Computed values

- cubic NbHf3C4 (Pm-3m), dilute Ag impurity: r2SCAN ΔH_sol(Ag on C site) 4.50 eV, enthalpy of solution of Ag substituting for C at the solubility limit 4.50 eV, Ag_C defect relaxation volume ΔV_rel 15.3 Å³